## amorphous SiO₂ with 4.1 OH/nm², MoF6 adsorbed on a full inhibitor layer of butylphosphonic acid (bound by BuPO3H2 + OH* → PC4H10O3* + H2O; 3.4 per nm²), 1.45 nm² of surface per supercell
transition-state theory on optB88-vdW//r²SCAN+rVV10 results
remark: not checked against measurements; one patch of a glass that a learned potential made; the slab has a lower form; with estimated vibrations
Arrhenius activation energy of molecular desorption (400 °C): 0.73 eV
log10 of the rate constant of molecular desorption in s⁻¹ (250 °C): 9.1
log10 of the rate constant of molecular desorption in s⁻¹ (400 °C): 10.7
log10 of the rate constant of molecular desorption in s⁻¹ (550 °C): 11.7